At the r2SCAN meta-GGA level, N on O's site next to interstitial H in bixbyite In2O3 in Ia-3 (charge 0, C1 symmetry, local vibrational mode: the highest of 4, mainly a stretch of N-H) shows a kinetic energy distribution (KED) fraction for the H atom in the defect of 0.94, a kinetic energy distribution (KED) fraction for the N atom in the defect of 0.06 and a tilt of the defect H atom's oscillation direction away from ⟨111⟩ of 5 °. At the r2SCAN meta-GGA level, C on Si's site next to C on Si's site in beta-Si3N4 in P63/m (charge +1, Cs symmetry, local vibrational mode: the 2nd highest of 5) shows a fraction of the mode's kinetic energy on the defect C atom that is closer to its nearest N of 0.60, a fractional contribution to the mode's kinetic energy from the larger contributor of 2 nitrogen atoms 1.41 Å from the defect's carbon of 0.10, a KE(N)/KE(mode) for N at 1.41 Å from defect C (lower ratio of 2 such atoms) of 0.10, a fractional contribution to the kinetic energy of the mode from one nitrogen atom located 1.37 Å from the defect carbon of 0.04 and an angle between the c axis and the displacement of the defect C atom with the shorter nearest-N distance of 1 °. According to r2SCAN meta-GGA, the aluminum–oxygen complex (Al$_{\mathrm{Zn}}$–O$_{\mathrm{i}}$) in indium gallium zinc oxide (InGaZnO$_4$) in P2/m (Ga and Zn ordered in rows, charge -1, C1 symmetry, local vibrational mode: the 3rd highest of 5 found about its light atoms, mostly of atoms other than the defect's O and Al) (remark: further local modes may be missing) has a normalised kinetic energy distribution (KED) weight of the O atom contributing more to the mode out of 2 nearby of 0.44, a fractional contribution to the mode's kinetic energy from the larger contributor of 2 oxygen atoms 1.89 Å from the defect's aluminum of 0.30, a squared amplitude of the normalized mass-weighted eigenvector on a nearby O atom (smaller value of 2 such atoms) of 0.05, a KE(O)/KE(mode) for O at 1.89 Å from defect Al (lower ratio of 2 such atoms) of 0.04 and a kinetic energy distribution (KED) fraction for the O atom in the defect of 0.03. According to r2SCAN meta-GGA, the phosphorus–carbon complex (P$_{\mathrm{C}}$–C$_{\mathrm{i}}$) in 4H-SiC in P6$_3$mc (4H polytype, charge +1, C1 symmetry, local vibrational mode: the 2nd highest of 2) (remark: may lie within the host's longitudinal optical band) has a normalised kinetic energy distribution (KED) weight of the C atom contributing more to the mode out of 2 nearby of 0.28, a kinetic energy distribution (KED) fraction for the C atom in the defect of 0.13, a fractional contribution to the mode kinetic energy from one C neighbor 1.48 Å from the defect's C of 0.13, a squared amplitude of the normalized mass-weighted eigenvector on a nearby C atom (smaller value of 2 such atoms) of 0.07, a squared amplitude of the normalized mass-weighted eigenvector on a Si atom 1.88 Å from the defect C of 0.04 and a squared amplitude of the normalized mass-weighted eigenvector on a Si atom 1.79 Å from the defect C of 0.03.